Simulation summary

[HSE06 on r²SCAN geometries] a-InGaZnO4, O atom (bonded to 2 In and 1 Ga; 2.73 Å from the defect) at interstitial H (charge -1; as H on metal; nearest metals In at 1.9 Å, In at 2.0 Å, Ga at 3.2 Å, Ga at 3.3 Å and Ga at 3.4 Å) (remark: such values missed their lab check; a learned potential made the glass; usually not the lowest form at this charge; includes a lasting rearrangement of the glass): ¹⁷O C_Q = 6.04 MHz